{"formula": "methylated amorphous SiO2 (a model of SiOCH), with 2.8 Si-CH3 and 1.4 OH per nm²", "case": "inhibitor layer of 1,3-diisopropylimidazol-2-ylidene (bound by IiPr + H* → C9H17N2*), 1.45 nm² cell", "xc": "ωB97M-V//r2SCAN+rVV10", "remark": "r2SCAN+rVV10 missed its lab check on layers' densities and losses; one more molecule would fit; one patch of a glass that a learned potential made; the slab may have a lower form", "reaction energy per added molecule from 0 to 0.7 per nm² [eV]": -1.56, "reaction energy per added molecule from 0.7 to 1.4 per nm² [eV]": -1.04}
{"formula": "a-In-Ga-O (cation ratio In:Ga = 1:5)", "case": "O atom (bonded to 3 Ga; 2.77 Å from the defect) at an O vacancy (charge +2; the missing O was bonded to 3 Ga; nearest metals Ga at 2.0 Å, Ga at 2.1 Å, Ga at 2.5 Å, In at 3.0 Å and Ga at 3.3 Å)", "xc": "LAK on r2SCAN geometries", "remark": "such values missed their lab check; a learned potential made the glass", "C_Q (e²qQ/h) of ¹⁷O [MHz]": 5.61}
{"formula": "a-InGaZnO4 at a low density of 5.53 g/cm³", "case": "O atom (neighbours Zn at 1.98 Å (which has 4 O), Zn at 1.99 Å (4 O), In at 2.08 Å (5 O), In at 2.38 Å (4 O); 3.69 Å from the defect) at an O vacancy holding one H (charge -1; as H on metal; the missing O was bonded to 3 In and 1 Zn; nearest metals In at 1.7 Å, Zn at 2.0 Å, In at 2.5 Å, In at 2.7 Å and In at 2.8 Å)", "xc": "r2SCAN meta-GGA", "remark": "such values missed their lab check; a learned potential made the glass; it may ionize in a larger cell; metals trap two of the electrons, and in HSE06 such forms are almost never as stable as charge +1", "C_Q (e²qQ/h) of ¹⁷O [MHz]": 2.83, "quadrupole asymmetry parameter η": 0.24}
{"formula": "sinoite (Si2N2O)", "case": "copper at the silicon position (Cu_Si), charge 0, spin 3/2, about C1 symmetry, nucleus: Si with 1 O at 1.62 Å and 3 N at 1.71 to 1.73 Å, 3.16 Å from the atom with the most spin", "xc": "DD-PBE0 on HSE06 geometries", "∫(ρ↑ − ρ↓) dV over the atom's Voronoi cell [electrons]": 0.001}
{"formula": "SiHN(C(CH3)(NCH3))(CH3) adsorbed on Ni(111)", "xc": "rev-vdW-DF2", "shortest N-Ni distance (adsorbate N, surface Ni) [angstrom]": 1.95, "shortest Si-Ni distance (adsorbate Si, surface Ni) [angstrom]": 2.16, "maximum C–N bond distance in the adsorbate [angstrom]": 1.48, "C–C bond distance in the adsorbate [angstrom]": 1.50, "N-Si bond length of the adsorbed species [angstrom]": 1.92, "Si-H bond length of the adsorbed species [angstrom]": 1.51}
{"formula": "pair of neutral Zn and Pb atoms in vacuum", "case": "lowest electronic state found, classical scattering by the repulsive part of the potential, by centre-of-mass energy", "xc": "scalar-relativistic r2SCAN", "remark": "not checked against measurements", "diffusion cross-section Q⁽¹⁾ at E = 100 eV [Å²]": 4.81, "diffusion cross-section Q⁽¹⁾ at E = 300 eV [Å²]": 3.13, "diffusion cross-section Q⁽¹⁾ at E = 1000 eV [Å²]": 1.76, "diffusion cross-section Q⁽¹⁾ at E = 3000 eV [Å²]": 0.974}
{"formula": "Al(N(CH3)2)2Cp adsorbed on Al-terminated θ-CuAl2(001)", "xc": "r2SCAN+rVV10//rev-vdW-DF2", "remark": "the same calculation in rev-vdW-DF2 missed its lab check on binding energies", "harmonic-oscillator adsorption free energy at 10 Pa, 200 °C [eV]": -1.13, "harmonic-oscillator adsorption free energy at 10 Pa, 300 °C [eV]": -0.80, "harmonic-oscillator adsorption free energy at 10 Pa, 400 °C [eV]": -0.47}
{"formula": "2H-MoS2", "case": "nitrogen at the sulfur position (N_S), 2H polytype, at the measured lattice, charge -1, atom: Mo with 1 N at 2.02 Å and 5 S at 2.41 to 2.42 Å, 2.0 Å from the defect", "xc": "r2SCAN meta-GGA", "Mo Bader charge q (ground state) [e]": 1.39, "shift in the QTAIM atomic charge of Mo from its value in the defect-free crystal [e]": 0.13}
{"formula": "a regular Si-Si bond near the interface of nitrided SiO2 on Si(001)", "case": "1.1 Å into the Si from interface 2, at a site bonded to 1 O + 3 Si, Fermi level at the VBM of Si", "xc": "r2SCAN meta-GGA", "remark": "one site in one model; not checked against measurements", "ΔEf for charge 0 relative to the neutral site as built [eV]": 0.00}
{"formula": "the gas-phase dissociation Sn(OtBu)⁻ → Sn + OtBu⁻", "xc": "ωB97M-V//ωB97X-D3(BJ)", "remark": "not checked against measurements; an atom's spin-orbit lowering may be too small", "dissociation energy at 0 K [eV]": 2.31}
{"formula": "Rh", "sg": "Fm-3m, No. 225", "case": "vacancy-mediated jump of one Mo solute atom into an adjacent vacant Rh site, 2.69 Å jump with fractional vector 0, 0.5, 0.5", "xc": "LAK + a wind-force scattering model", "remark": "the same calculation in r2SCAN missed its lab check; its sign is often wrong in transition metals", "electron-wind coefficient K = Z*_wind ρ for current along the jump (negative for a push along the electron flow) [μΩ·cm]": 128}
{"formula": "In2O3 with an amorphous structure", "case": "O atom (bonded to 4 In; 3.98 Å from the defect) (the higher in coupling of 2 such) at an O vacancy holding one H (charge +1; as H on metal; the missing O was bonded to 3 In; nearest metals In at 2.3 Å, In at 2.7 Å, In at 2.8 Å, In at 2.8 Å and In at 3.6 Å)", "xc": "LAK on r2SCAN geometries", "remark": "such values missed their lab check; a learned potential made the glass", "C_Q (e²qQ/h) of ¹⁷O [MHz]": 1.58}